First-principles data

PET-OMat-S (machine-learned potential) predicts that CuCo2Ru3 (Amm2, no. 38) has a cell volume per atom of 12.6 A^3/atom.
r²SCAN predicts that SnCuAuAg (P21/m, no. 11) has a cell volume per atom of 17.7 A^3/atom.
GGA-PBEsol predicts that the (11-20) surface of RuTlF6 (R-3m) (7.7 Å film) has a surface energy σ of 0.05 J/m^2.
r2SCAN+rVV10 predicts that a neutral O interstitial in In6ReO12 (R-3) (38-atom cell, from the pure elements) (remark: doubtful: it includes the strain energy of another functional's geometry) has a defect formation energy of -0.58 eV.
vdW-DF predicts that nickel-site magnesium (site 3 of 3) in Ni5Ba6O15 (R32, no. 155) (1 in every 5 substituted) has a net spin magnetization integrated over the cell of 0.000 μ_B and a largest local spin magnetic moment μ_spin of 0.001 μ_B.
r2SCAN+SOC gives the Zn2CuY3(101) surface (P4/mmm, no. 123) (t_film = 13.2 Å) (remark: doubtful: it includes the strain energy of another functional's geometry) a surface energy σ of 1.39 J/m^2.
rVV10 gives a freestanding sheet of CuSn3O4 (Amm2, no. 38) (2-layer-thick film) a DOS near E_F (about ±0.2 eV) of 0.138 states/eV per atom.
HSE gives Ni substituting for Al (site 2 of 7) in MoAl4 (Cm) (1 in 24) (remark: doubtful: it includes the strain energy of another functional's geometry) a ΔE_sub of 1.78 eV.